Calculated properties

1. In2GaN3 (space group Cm): PBE0@PBE calculated bandgap 1.75 eV
2. ordered Ga0.6Al0.4P (space group Cm), -2% uniaxial deformation along [100]: HSE06@PBE calculated bandgap 2.03 eV
3. ordered InP0.2As0.8 (space group I-4m2), +3% uniaxial deformation along [110]: optB88-vdW calculated bandgap 0.00 eV
4. alpha-Ga2O3 (space group R-3c): GGA-PBE calculated bandgap 2.77 eV; vs lab value: band gap 5.1 eV (α, corundum)
5. h-BN, -1% uniaxial deformation along [11-20]: HSE06@PBE calculated bandgap 4.84 eV; vs lab value: unstrained BN (hexagonal, P63/mmc): band gap 6.4 eV (approximate)
6. LiPt6Cd (space group P4/mmm): r2SCAN meta-GGA calculated bandgap 0.00 eV
7. ordered Sc0.75In0.25N (space group R-3m), (0001) biaxial strain, ε = -3%: LAK calculated bandgap 1.03 eV
8. tetragonal perovskite BaTiO3: r2SCAN+rVV10 calculated bandgap 2.23 eV; vs lab value: band gap 3.3 eV (perovskite, approximate)
9. ordered Sc0.5Al0.5N (space group P-4m2), cell parameters taken from GaAlN2: GGA-PBEsol calculated bandgap 1.81 eV
10. SnPbGe2 (space group Pmn2_1), (001) biaxial strain, ε = -2%: GGA-PBE calculated bandgap 0.00 eV
11. ZrO2 (space group P4_2/nmc): HSE06 hybrid DFT calculated bandgap 5.77 eV; vs lab value: band gap 5.8 eV (tetragonal)
12. ordered SnS0.5Se1.5 (space group P3m1), at a pressure of 3 GPa: HSE06 hybrid DFT calculated bandgap 0.87 eV
13. ordered InGa0.5Al0.5O3 (space group R3), at a pressure of 8 GPa: HSE06@PBE calculated bandgap 4.08 eV
14. In2Ga3AlP6 (space group P3m1): HSE06@PBE calculated bandgap 1.54 eV
15. MoO3-II (space group P21/m), -0.8% uniaxial strain along [010]: optB88-vdW calculated bandgap 1.90 eV; vs lab value: unstrained MoO3 (orthorhombic layer structure, Pbnm, Pnma): band gap 3.05 eV (298 K)
16. Sr3Zr3Sn2C2 (space group P-4m2): GGA-PBEsol calculated bandgap 0.00 eV